| Crystal | Space group | Method | net magnetic moment μ [Bohr magnetons per atom] | expt. |
|---|---|---|---|---|
| FeAlO3 | C2/m | r2SCAN+U | 0.00 | FeAlO3 (orthorhombic, Pna21): saturation moment per atom 0.08 μB (powder, approximate, spontaneous magnetization per Fe) |
| monoclinic Mn8Ti2ZrHf | Cm | r2SCAN meta-GGA | 0.69 | - |
| RuNb2O7 | C2/c | r2SCAN+rVV10 | 0.00 | - |
| orthorhombic TiTl2O5 | Pnma | HSE06 hybrid DFT | 0.00 | - |
| Li24Zr6O19(O2)5 | P1 | r2SCAN+rVV10 | 0.00 | - |
| monoclinic Ta2SbO7 | Cc | r2SCAN+rVV10 | 0.00 | - |
| CsKAuBi | Ama2 | r2SCAN+rVV10 | 0.00 | - |
| trigonal MoGaZn2O5 | P3m1 | r2SCAN meta-GGA | 0.00 | - |